a learned potential, quasi-harmonic to first order, on a structure that the potential relaxed and DFT didn't gives Ti4ScS8 (R-3m, rhombohedral) a thermal expansion along c at 300 K by a learned potential of 11.8 10⁻⁶/K. r²SCAN+U with the gap of HSE06, with independent particles gives TiNiPr2O6 (P21/c, monoclinic) a film's extinction coefficient k at 193 nm of 0.88 and a film's refractive index n at 193 nm of 2.43. r²SCAN gives Sc4P3Se (Cmmm, orthorhombic) a phonon-limited resistivity at 300 K along the best direction of 13.95 μΩ cm. HSE predicts that CaZn4Se5 (P3m1) has a calculated band gap of 2.17 eV. Boltzmann equation in r²SCAN+U predicts that CuCrO2 (R-3m) has a share of the lattice thermal conductivity that is tunnelling between modes at 300 K by the Boltzmann equation in r2SCAN+U of 0.00 % and a mean width of the phonons, as a share of their frequency, at 300 K by the Boltzmann equation in r2SCAN+U of 0.90 %. r²SCAN gives Fe5Co6Al (I4/mmm) a volume of 11.4 Å³ per atom. r²SCAN predicts that a Ga2HgSe3(30-1) slab (P21/m, monoclinic) has a surface energy of 0.12 J/m². r²SCAN predicts that Ho2CoC (P21/m) has a bulk modulus of 97 GPa.